Q: What does MACE-MPA-0 (machine-learned potential) give for intermetallic Ti<sub>6</sub>SnPb (F4<sub>1</sub>32, no. 210) (2/2 SL)?
A: The bulk modulus B is 109 GPa.

Task: estimate the MACE-MPA-0 (machine-learned potential) result for the hafnium zirconium boride HfZrB (P2/c, no. 13) (2/2 SL).
Answer: bulk modulus B 131 GPa

Q: What does MACE-MPA-0 (machine-learned potential) give for intermetallic Hf<sub>4</sub>ZnSn (P4/nmm, no. 129) (2/2 SL)?
A: The bulk modulus B is 88 GPa.

Q: What does PET-OMat-S (machine-learned potential) give for the gadolinium iridium rhodium carbide Gd<sub>2</sub>Ir<sub>3</sub>Rh<sub>3</sub>C<sub>2</sub> (R-3m, no. 166) (1/1 SL)?
A: The bulk modulus B is 209 GPa.